Computed values

formula; space group; theory; result
tetragonal La2Ir3AuGe4; P-4m2, No. 115; r2SCAN; (ρλ)_max (worst transport axis) 72.5 ×10⁻¹⁶ Ω m²
orthorhombic BaCaPdSi3; Fmmm, No. 69; r2SCAN; (ρλ)_max (worst transport axis) 64.8 ×10⁻¹⁶ Ω m²
orthorhombic NiPd4Ag2; Cmmm, No. 65; r2SCAN; "(ρλ)_max (worst transport axis) 15.0 ×10⁻¹⁶ Ω m²; spin polarization P of the electric current 22 %"
tetragonal IrPd2Pt; P4mm, No. 99; r2SCAN; "(ρλ)_max (worst transport axis) 7.32 ×10⁻¹⁶ Ω m²; spin polarization P of the electric current -9 %"
LaZr8; I4/mmm; r2SCAN; (ρλ)_max (worst transport axis) 12.6 ×10⁻¹⁶ Ω m²
trigonal Zr8C3As2N3; P-3m1, No. 164; r2SCAN; (ρλ)_max (worst transport axis) 102 ×10⁻¹⁶ Ω m²
ThNb3O9; P21/m; r2SCAN; "(ρλ)_max (worst transport axis) 734 ×10⁻¹⁶ Ω m²; spin polarization P of the electric current 100 %"
monoclinic RbBi2F8; C2/m, No. 12; r2SCAN; (ρλ)_max (worst transport axis) 125 ×10⁻¹⁶ Ω m²